{"compound": "La,Mo-codoped polar orthorhombic HfO₂ (Pca2₁) with 12.5% La and 6.25% Mo on the cation sites", "system": "mechanically free, single Hf₂₆La₄Mo₂O₆₄ SQS, monodomain, long axis as 1, polarization as 3, sign of P taken from the fluorite reference", "method": "r2SCAN meta-GGA", "remark": "not checked against measurements", "elastic constant C11 [GPa]": 226, "elastic constant C22 [GPa]": 334, "elastic constant C33 [GPa]": 334, "elastic constant C23 [GPa]": 120, "elastic constant C13 [GPa]": 70, "elastic constant C12 [GPa]": 100}
{"compound": "Ga,V-codoped polar orthorhombic ZrO₂ (Pca2₁) with 9.38% Ga and 9.38% V on the cation sites", "system": "mechanically free, single Zr₂₆Ga₃V₃O₆₄ SQS, monodomain, long axis as 1, polarization as 3, sign of P taken from the fluorite reference", "method": "r²SCAN+rVV10", "remark": "not checked against measurements; the polar phase is strongly distorted", "elastic constant C11 [GPa]": 237, "elastic constant C22 [GPa]": 353, "elastic constant C33 [GPa]": 360, "elastic constant C23 [GPa]": 139, "elastic constant C13 [GPa]": 82, "elastic constant C12 [GPa]": 106}
{"compound": "polar orthorhombic (Pca21) HfO2 with La on 12.5% of the cation sites and compensating vacancies on 3.12% of the O sites", "system": "(001) film at +2% biaxial strain, one quasi-random Hf28La4O62 cell, single domain, axis 1 the long one and 3 along the polarization as counted from fluorite", "method": "DFT (PBEsol)", "remark": "not checked against measurements; the polar phase is strongly distorted", "elastic constant C11 [GPa]": 248, "elastic constant C22 [GPa]": 316, "elastic constant C33 [GPa]": 332, "elastic constant C23 [GPa]": 112, "elastic constant C13 [GPa]": 91, "elastic constant C12 [GPa]": 83}
{"compound": "polar o-Hf₀.₇₅Zr₀.₂₅O₂ with 12.5% of the cations replaced by Gd and 3.12% of the O sites left vacant as compensation", "system": "mechanically free, single Hf₂₁Zr₇Gd₄O₆₂ SQS, monodomain, long axis as 1, polarization as 3, sign of P taken from the fluorite reference", "method": "r²SCAN+rVV10", "remark": "not checked against measurements", "elastic constant C11 [GPa]": 340, "elastic constant C22 [GPa]": 377, "elastic constant C33 [GPa]": 380, "elastic constant C23 [GPa]": 132, "elastic constant C13 [GPa]": 118, "elastic constant C12 [GPa]": 148}
{"compound": "Ce-doped wurtzite ZnO with Ce on 2.08% of cation sites and charge-compensating vacancies on 2.08% of cation sites", "system": "single-domain, fully relaxed Zn₄₆CeO₄₈ supercell, one special quasi-random structure", "method": "r²SCAN+rVV10", "remark": "not checked against measurements", "elastic constant C11 [GPa]": 187, "elastic constant C12 [GPa]": 117, "elastic constant C13 [GPa]": 104, "elastic constant C33 [GPa]": 210, "elastic constant C44 [GPa]": 32}
{"compound": "wurtzite AlN with Be on 4.17% of the cation sites and Ti on 4.17% of the cation sites", "system": "stress-free, one quasi-random Al44Be2Ti2N48 cell, single domain", "method": "DFT (PBEsol)", "remark": "not checked against measurements", "elastic constant C11 [GPa]": 366, "elastic constant C12 [GPa]": 137, "elastic constant C13 [GPa]": 111, "elastic constant C33 [GPa]": 333, "elastic constant C44 [GPa]": 108}
{"compound": "polar orthorhombic (Pca21) HfO2 with Ba on 6.25% of the cation sites and compensating vacancies on 3.12% of the O sites", "system": "(111) film at 0% biaxial strain, one quasi-random Hf30Ba2O62 cell, single domain, axis 1 the long one and 3 along the polarization as counted from fluorite", "method": "DFT-LDA", "remark": "not checked against measurements", "elastic constant C11 [GPa]": 381, "elastic constant C22 [GPa]": 339, "elastic constant C33 [GPa]": 346, "elastic constant C23 [GPa]": 114, "elastic constant C13 [GPa]": 120, "elastic constant C12 [GPa]": 145}
{"compound": "polar orthorhombic (Pca21) Hf0.5Zr0.5O2 with Ga on 6.25% of the cation sites and P on 6.25% of the cation sites", "system": "stress-free, one quasi-random Hf14Zr14Ga2P2O64 cell, single domain, axis 1 the long one and 3 along the polarization as counted from fluorite", "method": "r2SCAN meta-GGA", "remark": "not checked against measurements", "elastic constant C11 [GPa]": 254, "elastic constant C22 [GPa]": 310, "elastic constant C33 [GPa]": 327, "elastic constant C23 [GPa]": 120, "elastic constant C13 [GPa]": 88, "elastic constant C12 [GPa]": 88}